With DFT-r2SCAN, we obtain for an O atom (neighbours Ga at 1.86 Å (which has 4 O), Zn at 1.95 Å (4 O), In at 2.04 Å (5 O); 2.72 Å from the defect) at interstitial H (charge -1; as H on metal; nearest metals Ga at 1.7 Å, Zn at 1.7 Å, Zn at 3.4 Å, In at 3.6 Å and Zn at 3.6 Å) in a-InGaZnO4 (low density, 4.75 g/cc) (remark: not checked against measurements; a learned potential made the glass; usually not the lowest form at this charge; without the cell's charged background, about 0.2 eV higher per unit of positive charge; with the core hole its sign may differ) an initial-state O 1s binding energy relative to the average for oxygen in the defect-free film of -0.67 eV and an O 1s BE shift (initial state only, same atom, defective minus pristine) of -0.64 eV.

With DFT-r2SCAN, we obtain for an O atom (bonded to 2 In, 1 Ga and 1 Zn; 2.90 Å from the defect) at an O vacancy holding one H (charge +1; as H on metal; the missing O was bonded to 3 In and 1 Ga; nearest metals Ga at 1.8 Å, In at 2.4 Å, In at 2.5 Å, In at 2.5 Å and Ga at 3.6 Å) in amorphous phase of In-Ga-Zn-O with 2:1:2 cation stoichiometry (remark: not checked against measurements; a learned potential made the glass; without the cell's charged background, about 0.2 eV higher per unit of positive charge; with the core hole its sign may differ) an initial-state O 1s binding energy relative to the average for oxygen in the defect-free film of -0.08 eV and an O 1s BE shift (initial state only, same atom, defective minus pristine) of -0.03 eV.